With r²SCAN, we obtain for Na2MnRh2Se6 in C2/m, #12 a volume of 22 Å³/atom. With r2SCAN+rVV10 shifted to the HSE06 gap, we obtain for CH7N5O3 in P-1 a refractive index at 589 nm (at 29° from b) of 1.43, a refractive index at 589 nm (at 62° from b) of 1.73 and a refractive index at 589 nm (at 33° from c) of 1.75. Calculations on AgIrCl2F4 in C2/m, #12 with r²SCAN yield a volume of 17 Å³/atom. With r2SCAN+U+rVV10, we obtain for CsVCl3 in P63/mmc, #194 a largest spin moment within a sphere of 2.44 μB and a best other order less best altermagnet of -0.4 meV per magnetic atom. In experiments on it, the ordered moment is 1.9 μB (CsNiCl3 type, single crystal, for V, extrapolated to 0 K).